1. Zn2Ga3AlO8 (R-3m, no. 166), (0001)-plane biaxial strain: +1.5%: r²SCAN unit-cell edge length a 5.950 Å, unit-cell parameter c 14.11 Å, ρ 5.700 g/cm^3, average nearest-neighbor distance 1.956 Å, smallest first-neighbour distance of zinc 1.959 Å, largest Zn–ligand distance in the first coordination shell 1.993 Å
2. Ti2NbV2Fe (C2/m): HSE12s lowest optical phonon frequency at Γ (imaginary shown as negative) 134.8 cm-1
3. CsLaTe2 (R3m, no. 160), -1.2% axial strain in the [11-20] direction: SCAN calculated bandgap 2.01 eV
4. BaCaMg2 (P4/mmm): HSE06 E_f -0.03 eV atom⁻¹
5. Mg3Zn2S3Se2 (R3m, no. 160), under an applied pressure of 3 GPa: CHGNet 0.3.0 (machine-learned potential) mean atomic volume 22.2 Å³ per atom
6. TiIrAl3 (P3m1, no. 156): r²SCAN DOS near E_F (about ±0.2 eV) 0.535 states/eV per atom, direction-averaged ω_p 3.646 eV, intraband plasma energy for polarisation parallel to the basal plane 3.047 eV, intraband plasma frequency ω_p (E ∥ c) 4.617 eV, mean ρ_0 × λ over crystal directions 15.57 10⁻¹⁶ Ω m², in-plane ρ_0 × λ (⊥ c) 19.09 10⁻¹⁶ Ω m²
7. gamma-MoC (P-6m2), +1% biaxial strain in the (0001) plane: r²SCAN unit-cell edge length a 2.940 Å, unit-cell parameter c 2.807 Å, ρ 8.531 g/cm^3, average nearest-neighbor distance 2.203 Å, smallest first-neighbour distance of carbon 2.203 Å, largest C–ligand distance in the first coordination shell 2.203 Å; vs expt.: unstrained MoC (WC type, P-6m2): a = 2.898, c = 2.809 Å (298 K); unstrained MoC (γ, hexagonal, P-6m2): density = 8.7 g/cm³
8. PtPd2 (Cmcm, no. 63), -4.5% [001] uniaxial strain, lateral dimensions fixed: EAM (force field) (remark: without LO-TO splitting) maximum zone-center phonon frequency (no LO-TO splitting) 232 cm-1
9. Al2ScPd3 (P4/mmm, no. 123): r²SCAN ρ 7.537 g/cm^3, average nearest-neighbor distance 2.661 Å, unit-cell edge length a 3.064 Å, unit-cell parameter c 9.817 Å, average Al-site bond length (14 nearest neighbors) 2.838 Å
10. L11 PtCu (R-3m, no. 166), (11-20)-plane biaxial strain: +1.5%: r²SCAN unit-cell parameter c 12.98 Å, ρ 15.48 g/cm^3, average nearest-neighbor distance 2.667 Å, smallest first-neighbour distance of copper 2.667 Å, largest Cu–ligand distance in the first coordination shell 2.739 Å, out-of-plane strain normal to (11-20) -1.107 %; vs expt.: unstrained PtCu (L1_1 (rhombohedral, ordered), R-3m): a = 2.7, c = 12.9 Å; unstrained PtCu (rhombohedral mineral, R-3m): density = 15.63 g/cm³ (calculated from X-ray cell)
11. LaRhTe (F-43m, no. 216): PBEsol elastic constant C44 25.05 GPa, Poisson's ratio (Hill) 0.339, polycrystalline P-wave velocity 4.192 km s⁻¹, S-wave velocity of the polycrystalline material 2.071 km s⁻¹, Debye characteristic temperature from elastic data 237.9 K
12. BiSbAlS4Br (Cm, no. 8), (001)-plane biaxial strain: -1.6%: rVV10 (remark: without LO-TO splitting) maximum zone-center phonon frequency (no LO-TO splitting) 328 cm-1
13. Sn2Ge2S2TeSe (Pm, no. 6): HSE06 calculated bandgap 1.22 eV
14. Zn5Cu4 (I4/mmm, no. 139): MACE-MPA-0 (machine-learned potential) lowest optical phonon frequency at Γ (imaginary shown as negative) 96.83 cm-1
15. ZrTiPt2Si2 (P-4m2, no. 115): HSE06 calculated lowest direct bandgap 1.766 eV
16. Y3Ag2Al (P4/mmm, no. 123): r²SCAN DOS near E_F (about ±0.2 eV) 0.523 states/eV per atom, direction-averaged ω_p 3.413 eV, intraband plasma energy for polarisation parallel to the basal plane 3.734 eV, intraband plasma frequency ω_p (E ∥ c) 2.659 eV, mean ρ_0 × λ over crystal directions 20.52 10⁻¹⁶ Ω m², in-plane ρ_0 × λ (⊥ c) 17.91 10⁻¹⁶ Ω m²
17. Cu2ZnHfSe4 (I-4, no. 82): PET-OMAD-S (machine-learned potential) K_0 68 GPa
18. Hf3ZrCN3 (Pm-3m, no. 221), (110)-plane biaxial strain: +1.6%: r²SCAN DOS near E_F (about ±0.2 eV) 0.276 states/eV per atom, strain energy per atom 10.64 meV per atom, mean biaxial stress (tension positive) 8.657 GPa
19. Sr2SiO4 (P21/m, no. 11): PBEsol E_f -3.05 eV atom⁻¹; vs expt.: Sr2SiO4 (phase not stated): formation enthalpy = -2304.5 kJ/mol (298 K)
20. Hf3C2N (P-3m1, no. 164), strained +5.4% in shear between [0001] and [1-100]: r²SCAN+SOC DOS near E_F (about ±0.2 eV) 0.149 states/eV per atom, strain energy per atom 22.75 meV per atom, τ 11.28 GPa
21. AgZn2GaSe4 (I-42m), +2.4% uniaxial strain along [110], other dimensions held: PBEsol strain energy per atom 4.148 meV per atom, stress along the uniaxial loading direction (positive for tension) 2.338 GPa
22. SrCa2O3 (P-3m1, no. 164): r²SCAN E_f -3.11 eV atom⁻¹
23. MnS (I-4m2): PBEsol calculated bandgap 0.73 eV
24. Cs5F4Cl (C2/m), +1.12% shear strain between [100] and [010]: r²SCAN+D3(BJ)-ATM calculated bandgap 5.87 eV